DFT results

[hybrid DFT (HSE06)] Zr2Ni2In (Cmmm, no. 65) (remark: doubtful: it includes the strain energy of another functional's geometry): formation energy = -0.51 eV/atom
[DFT (LDA)] MnNiS4 (C2/m) (remark: doubtful: it includes the strain energy of another functional's geometry): formation energy = -0.47 eV/atom
[rev-vdW-DF2] Tl3AgAl2F10 (Pmm2): formation energy = -2.56 eV/atom
[DFT (PBEsol)] SrAg3Al2 (P6/mmm, no. 191): formation energy = -0.26 eV/atom
[DFT (r2SCAN)] Hf3TaRh2 (P4/mmm, no. 123): formation energy = -0.60 eV/atom
[AM05] Cs2As3 (Fmmm, no. 69): formation energy = -0.43 eV/atom
[r²SCAN+D3(BJ)] Nb2RhS6 (C2/m, no. 12): formation energy = -1.04 eV/atom
[PET-MAD-S 1.6 (machine-learned potential)] half-Heusler HfRhAs (F-43m): formation energy = -1.07 eV/atom